DFT results

Calculations on monoclinic Be2Cd2Sn3PbAs8 (C2) with HSE06 (remark: doubtful: it includes the strain energy of another functional's geometry) yield an enthalpy of mixing ΔH_mix from the I-4 end members BeCdSn2As4 and BeCdPb2As4 of -1.946 meV atom⁻¹.
With PBEsol, we obtain for monoclinic BeCdSnPbAs4 (C2) an enthalpy of mixing ΔH_mix from the I-4 end members BeCdSn2As4 and BeCdPb2As4 of 7.011 meV atom⁻¹.